Calculated properties

crystal  symmetry  case  method  result
Al3Ga2InAs6  #156  at the lattice parameters of InGa2Al3P6  GGA-PBEsol  bulk modulus B0 109 GPa
Zn2MgSi2O7  P-421m  -  rigid-ion Morse (force field)  mean atomic volume 13 Å3/atom
Al2HfF8  #12  -  GGA-PBEsol  mean atomic volume 14 Å3/atom
Sn3CdTeSe3  #38  -  PET-MAD-S 1.6 (machine-learned potential)  mean atomic volume 28 Å3/atom
MoBaS4  #88  -  optPBE-vdW  computed Eg^dir 1.164 eV
USbS  I4/mmm  -  MACE-MPA-0 (machine-learned potential)  single-crystal elastic constant C44 40.04 GPa; Voigt-Reuss-Hill Poisson ratio ν_VRH 0.222; longitudinal wave velocity of the polycrystalline aggregate 3.720 km/s; shear sound speed (polycrystalline) 2.224 km/s; elastic Debye temperature θD 256.5 K
alpha-O  C2/m  at 1.5 GPa  HSE06+D3  computed band gap Eg 3.9 eV
Sn3Cd4S7  #44  -  PET-OMAD-S (machine-learned potential)  lowest q = 0 optical phonon frequency ν_opt (minus sign if imaginary) 34.48 cm^-1